3R-MoSSe (space group R3m) by GFN1-xTB (tight binding) (remark: doubtful: it relaxed to a cell whose proportions differ from the given one's by over 8%) → Hill-averaged shear modulus G_H 28.34 GPa, Young's modulus E in the Hill approximation 71.55 GPa, elastic stiffness coefficient c11 140.2 GPa, elastic stiffness coefficient c12 35.53 GPa, elastic stiffness coefficient c13 10.92 GPa
AgLaO2 (space group R-3m) by SevenNet-l3i5 (machine-learned potential) → Hill-averaged shear modulus G_H 23.78 GPa, Young's modulus E in the Hill approximation 65.84 GPa, elastic stiffness coefficient c11 136.1 GPa, elastic stiffness coefficient c12 60.14 GPa, elastic stiffness coefficient c13 69.60 GPa, elastic stiffness coefficient c33 203.1 GPa